Simulation summary

With DFT-PBEsol, we obtain for a Sb_S center in BaPbS2 [R-3m] (1 in every 14 substituted) a lattice constant a of 4.382 Å, a lattice constant c of 21.23 Å, a mean distance from the doped site to its 6 nearest neighbours of 3.208 Å and a change in volume per atom of 1.776 %.

Calculations on the MoRu(110) surface [Pm-3m] (8.8 Å thin film) with DFT-PBEsol yield a work function of 4.80 eV.

With MACE-MPA-0+D3(BJ) (machine-learned potential), we obtain for ordered Cd0.5Mg0.5Te [P3m1] a volume of 34.2 Å³ per atom.

With r2SCAN+D4, we obtain for a 2D form of cadmium(II) chloride [R-3m] (5 monolayers) a mean electron mass of 0.38 electron masses.

With DFT (LDA), we obtain for the GaNO4(100) surface [I-4] (4.5 Å thin film) an electron affinity of 4.90 eV.

With PET-OMat-S (machine-learned potential), we obtain for the Li3Mg2(010) surface [C2/m] (9.6 Å thin film) a surface energy of 0.55 J/m².

With revPBE, we obtain for the ordered Mg0.75Zn0.25O(11-20) surface [P3m1] (6.4 Å thin film) an ionization potential of 4.97 eV.

With DFT-r2SCAN, we obtain for the dimolybdenum nitride(11-20) surface [R-3m] (5.8 Å thin film) a density of states within about 0.2 eV of the Fermi level of 0.681 states/eV per atom.

Calculations on a V_Zn⁰ center (site 2 of 5) in MgZn5O6 [Cm] (36-atom supercell) with DFT-r2SCAN yield a mean outward shift of the defect site's first shell of neighbours of 0.280 Å and a largest shift of a host atom of 0.578 Å.

Calculations on the (110) surface of Fe3Si [Fm-3m] (3.9 Å film) with DFT-PBEsol yield a net moment of 1.62 μB per atom.

With RPBE, we obtain for the AuCuSn2(10-10) surface [P-3m1] (3.7 Å thin film) (remark: doubtful) a density of states within about 0.2 eV of the Fermi level of 0.614 states/eV per atom.

With DFT-PBE, we obtain for an Al_Zn center in NaYZnN2 [I4mm] (1 in every 5 substituted) a lattice constant a of 3.531 Å, a lattice constant c of 12.43 Å, a mean distance from the doped site to its 2 nearest neighbours of 1.779 Å and a change in volume per atom of 0.138 %.

Calculations on MoSeTe [P63mc] with rev-vdW-DF2 yield a volume of 22.9 Å³ per atom.

With DFT-PBE, we obtain for Sc4InAlBN7 [Cm] an energy of formation of -1.04 eV per atom.

Calculations on a Hg_Al center in ordered Sc0.5Al0.5N [R-3m] (1 in every 8 substituted) with DFT-r2SCAN yield a calculated widest gap near the Fermi level of 0.427 eV and a calculated gap between filled and empty levels of 0.000 eV.

With MACE-MPA-0 (machine-learned potential), we obtain for a neutral O vacancy in cubic BaTiO3 [Pm-3m] (35-atom cell, from the pure elements) a defect formation energy of 4.40 eV.